r²SCAN with a full core hole run on low-density a-InGaZnO4 (ρ = 4.75 g/cm³), O atom (neighbours Zn at 1.84 Å (which has 3 O), Zn at 1.91 Å (4 O), In at 2.02 Å (4 O)), quenched structure 6 without defects, reorganized into a lower-energy form, spectrum broadened by 1 eV, energy scale aligned using the measured ZnO peak (remark: such values missed their lab check; a learned potential made the glass) finished: onset energy of the oxygen K-edge NEXAFS spectrum at the 0.25 Mb level = 531.94 eV, O K-edge XAS centroid (528–548 eV) = 538.48 eV, O K-edge XAS peak position (1st of 3 peaks) = 534.5 eV, energy of the 2nd of 3 maxima in the oxygen K-edge X-ray absorption spectrum = 537.4 eV, O K-edge photoabsorption peak location (no. 3 of 3) = 543.7 eV